gas-phase ligand exchange Rh(EtCp)(chd) + Al(CH3)3 → Rh(CH3)(chd) + Al(EtCp)(CH3)2, chd: 1,3-cyclohexadiene | ωB97X-D3(BJ) | ΔS_r(T = 298 K, P = 1 bar) 25.3 J/(mol K) | vibrational zero-point term in Δ_rH -1.1 kJ mol⁻¹
gas-phase insertion WH2Cp2 + SiF2 → WH(SiHF2)Cp2 | ωB97X-D3(BJ) | ΔS_r(T = 298 K, P = 1 bar) -170.1 J/(mol K) | vibrational zero-point term in Δ_rH 10.4 kJ mol⁻¹